First-principles data

Formula, Functional, Interfacial energy [J/m^2]
Ga₂AsP(001)–Sr interface, r²SCAN, -2.67